Computed values

According to DFT-LDA, fluorine-site oxygen (site 4 of 5) in VZr2NaF11 [C2/m, #12] (substitution level 1/22) has a total spin moment per cell of 5 μ_B and a maximum site-projected spin moment of 2.285 μ_B. At the r²SCAN level, Si substituting for Al in CuAlI4 [I-4] (1 in 5) shows a total spin moment per cell of 1 μ_B and a maximum site-projected spin moment of 0.233 μ_B. According to r²SCAN, bromine-site selenium in BeCsBr3 [R3m, #160] (substitution level 1/27) has a total spin moment per cell of 1 μ_B and a maximum site-projected spin moment of 0.403 μ_B. According to r²SCAN, sulfur-site antimony in HgCd2STe2 [I-4m2, #119] (substitution level 1/5) has a total spin moment per cell of 0.980 μ_B and a maximum site-projected spin moment of 0.288 μ_B. According to r²SCAN, strontium-site lanthanum in SrNa2O2 [P-3m1, #164] (substitution level 1/6) (remark: doubtful) has a total spin moment per cell of 0.302 μ_B and a maximum site-projected spin moment of 0.005 μ_B. At the MGGAC level, magnesium-site gold in IrMgNaH6 [F-43m, #216] (substitution level 1/4) shows a total spin moment per cell of 0.993 μ_B and a maximum site-projected spin moment of 0.302 μ_B. According to GGA-PBEsol, P substituting for O (5-fold site) in orthorhombic LaScO3 [Pnma] (4.17% P) has a total spin moment per cell of 1 μ_B and a maximum site-projected spin moment of 0.404 μ_B. According to GGA-PBEsol, oxygen-site nitrogen (site 2 of 2) in KH4MnO2Cl3 [P-1, #2] (substitution level 1/8) has a total spin moment per cell of 19 μ_B and a maximum site-projected spin moment of 4.269 μ_B. According to GGA-PBEsol, Bi substituting for Te in Sc2Se2Te [Immm] (1 in 9) (remark: doubtful: the moment doesn't fit the electron count, so bands are partly filled on this k-mesh) has a total spin moment per cell of 0.750 μ_B and a maximum site-projected spin moment of 0.239 μ_B. At the DFT-LDA level, aluminum-site nickel in chalcopyrite AlCuSe2 (substitution level 1/10) (remark: doubtful: the moment doesn't fit the electron count, so bands are partly filled on this k-mesh) shows a total spin moment per cell of 2.638 μ_B and a maximum site-projected spin moment of 1.160 μ_B. At the GGA-PBEsol level, sulfur-site arsenic (5-fold site) in AuLaS2 [Pbcm, #57] (substitution level 1/16) (remark: doubtful) shows a total spin moment per cell of 0.286 μ_B and a maximum site-projected spin moment of 0.060 μ_B. At the GGA-PBEsol level, a neutral missing zirconium atom (site 3 of 3) in Zr3HfO8 [Cm, #8] (36-atom simulation cell) shows a total spin moment per cell of 4 μ_B and a maximum site-projected spin moment of 0.724 μ_B. According to DFT-LDA, a neutral missing selenium atom (next to 1 Mn and 2 Sn) in a sheet of SnMnSe4 (36-atom simulation cell) (remark: doubtful) has a total spin moment per cell of 15.98 μ_B. According to r2SCAN+rVV10, tungsten-site rhodium in WSrO4 [C2/c, #15] (substitution level 1/4) has a total spin moment per cell of 1 μ_B and a maximum site-projected spin moment of 0.382 μ_B. According to r2SCAN+rVV10, Li substituting for Ge in HfGeO4 [I41/a] (1 in 8) has a total spin moment per cell of 3 μ_B and a maximum site-projected spin moment of 0.518 μ_B. According to DD-RSH-CAM, neutral interstitial promethium in A-type Pm2O3 (30-atom simulation cell) (remark: doubtful; 4f moments left out) has a total spin moment per cell of 0.500 μ_B and a maximum site-projected spin moment of 0.099 μ_B. According to HISS, magnesium-site aluminum in V2MgO4 [Imma, #74] (substitution level 1/4) has a total spin moment per cell of 17 μ_B and a maximum site-projected spin moment of 1.862 μ_B. According to r²SCAN, zinc-site titanium in beta-MoZnO4 (substitution level 1/4) has a total spin moment per cell of 2 μ_B and a maximum site-projected spin moment of 0.485 μ_B. According to DFT-LDA, Se substituting for N (4-fold site) in K2BC3N3 [Fdd2] (1 in 12) has a total spin moment per cell of 1 μ_B and a maximum site-projected spin moment of 0.601 μ_B. According to TM, Ge substituting for Bi in BaSrBiSbO6 [R3] (1 in 4) has a total spin moment per cell of 1 μ_B and a maximum site-projected spin moment of 0.312 μ_B. According to N12, nickel-site platinum in a sheet of NiSn2F6 (substitution level 1/4) (remark: doubtful: a missing or small moment may come from starting with too little spin, or none) has a total spin moment per cell of 4 μ_B. At the MGGAC level, bismuth-site tin in Ca4NBiSe [Cmcm, #63] (substitution level 1/4) shows a total spin moment per cell of 0.998 μ_B and a maximum site-projected spin moment of 0.338 μ_B. According to vdW-DF-cx, neutral germanium on the vanadium site in SrGeV2O8 [P-3, #147] (36-atom simulation cell) has a total spin moment per cell of 1 μ_B and a maximum site-projected spin moment of 0.564 μ_B. According to GGA-PBEsol, nitrogen-site carbon in Sr4N2BrI [R-3m, #166] (substitution level 1/8) has a total spin moment per cell of 1 μ_B. According to DFT-LDA, tellurium-site iodine in Cs6OTe2 [P-3, #147] (substitution level 1/6) (remark: doubtful: the moment doesn't fit the electron count, so bands are partly filled on this k-mesh) has a total spin moment per cell of 0.748 μ_B and a maximum site-projected spin moment of 0.004 μ_B. At the r2SCAN+rVV10 level, neutral interstitial boron in Al2B4N5As [R3, #146] (48-atom simulation cell) shows a total spin moment per cell of 1 μ_B and a maximum site-projected spin moment of 0.140 μ_B. According to DFT-LDA, sulfur-site chlorine (site 7 of 7) in Pt2Sn2S7Se [Pm, #6] (substitution level 1/14) (remark: doubtful: the moment doesn't fit the electron count, so bands are partly filled on this k-mesh) has a total spin moment per cell of 0.779 μ_B and a maximum site-projected spin moment of 0.287 μ_B. At the GGA-PBEsol level, tantalum-site germanium in rhombohedral TaBiBa2O6 (substitution level 1/4) (remark: doubtful) shows a total spin moment per cell of 0.970 μ_B. At the r²SCAN level, a neutral missing oxygen atom in Fe4LaSr3O12 [Im-3m, #229] (40-atom simulation cell) (remark: doubtful) shows a total spin moment per cell of 33.6 μ_B. At the mBJ level, tungsten-site titanium in WCaO4 [C2/c, #15] (substitution level 1/4) shows a total spin moment per cell of 2 μ_B and a maximum site-projected spin moment of 0.768 μ_B. At the GGA-PBEsol level, selenium-site phosphorus (6-fold site) in a sheet of Bi2Se2Te (substitution level 1/14) (remark: doubtful) shows a total spin moment per cell of 0.492 μ_B and a maximum site-projected spin moment of 0.098 μ_B. At the r²SCAN level, arsenic-site molybdenum in CoAsO4 [Imma, #74] (substitution level 1/4) shows a total spin moment per cell of 1 μ_B and a maximum site-projected spin moment of 0.588 μ_B.